| Compound | System | Theory | Remark | Smallest-magnitude principal value of the ²⁷Al hyperfine tensor [MHz] | Intermediate-magnitude principal component of A(²⁷Al) [MHz] | Aluminum-27 A-tensor principal value with the largest magnitude [MHz] |
|---|---|---|---|---|---|---|
| aluminum nitride | Y substitutional on Al paired with a H interstitial defect, charge 0, spin 1/2, about Cs symmetry, nucleus: Al with 4 N at 1.88 to 1.89 Å, 3.9 Å from the atom with the most spin, mean of 2 alike | HSE06 | this charge is never the stable one; the isotropic part lacks core polarization | 25.8 | 25.9 | 36.0 |